First-principles data

formula  case  method  remark  reaction threshold energy from thermochemistry at 0 K [eV]
the gas-phase dissociative electron attachment e⁻ + TaH4 → TaH3 + H⁻  -  r2SCAN-D4//ωB97X-D3(BJ)  not checked against measurements  2.26
I atom elimination from GaCl₂I upon gas-phase electron capture to leave the GaCl₂⁻ anion  -  r2SCAN-D4//ωB97X-D3(BJ)  not checked against measurements  -0.07
e + MoH → Mo+ + H- + e (ion-pair production, gas phase)  -  B2GP-PLYP-D3(BJ)//ωB97X-D3(BJ)  not checked against measurements  8.78
gas-phase dissociative electron attachment e⁻ + MoCl(NMe2) → Mo(NMe2)⁻ + Cl  -  CCSD(T)//ωB97X-D3(BJ)  not checked against measurements  3.94
ionizing collision of an electron with a free SiCl₂BrI molecule producing SiClBrI + Cl⁺ + 2e  -  CCSD(T)//ωB97X-D3(BJ)  not checked against measurements  17.38
ionizing collision of an electron with a free SO₃ molecule producing SO₂ + O⁺ + 2e  -  B2GP-PLYP-D3(BJ)//ωB97X-D3(BJ)  not checked against measurements  17.02
gas-phase dipolar dissociation e⁻ + InF₃(C₂H₄) → InF₃⁻ + C₂H₄⁺ + e⁻  -  r2SCAN-D4//ωB97X-D3(BJ)  not checked against measurements  8.41
gas-phase dissociative electron attachment e⁻ + ZrCl3(dmp) → ZrCl2(dmp)⁻ + Cl  dmp: 3-dimethylaminopropyl  ωB97M-V//ωB97X-D3(BJ)  not checked against measurements  4.45
ionizing collision of an electron with a free AlF₃ molecule producing AlF₂ + F⁺ + 2e  -  CCSD(T)//ωB97X-D3(BJ)  not checked against measurements  24.02
ionizing collision of an electron with a free NHCl₂ molecule producing NCl₂ + H⁺ + 2e  -  B2GP-PLYP-D3(BJ)//ωB97X-D3(BJ)  not checked against measurements  16.86
gas-phase ion-pair formation e⁻ + InMe(SiMe3) → In(SiMe3)⁺ + CH3⁻ + e⁻  -  r2SCAN-D4//ωB97X-D3(BJ)  not checked against measurements  7.72
gas-phase ion-pair formation e⁻ + WOCl4(NCMe) → WOCl3(NCMe)⁺ + Cl⁻ + e⁻  NCMe: acetonitrile  r2SCAN-D4//ωB97X-D3(BJ)  not checked against measurements  6.44
reaction TaF₂(NH₂)(g) + e⁻ → TaF₂⁻(g) + NH₂(g)  -  PBE0-D3(BJ)//ωB97X-D3(BJ)  not checked against measurements; a ground state's spin is unsure  3.11
O atom elimination from SbOBr₂ upon gas-phase electron capture to leave the SbBr₂⁻ anion  -  ωB97M-V//ωB97X-D3(BJ)  not checked against measurements; a ground state's spin is unsure  0.94
gas-phase dissociative ionization e⁻ + PGMEA → CH3OCH2CH(O)CH3⁺ (rearranged) + CH3CO + 2 e⁻  parent molecule: 1-methoxy-2-propyl acetate  PBE0-D3(BJ)//ωB97X-D3(BJ)  -  9.80
gas-phase negative ion formation via e⁻ + RhH(CO)₂ → Rh(CO)₂ + H⁻  -  CCSD(T)//ωB97X-D3(BJ)  not checked against measurements  2.26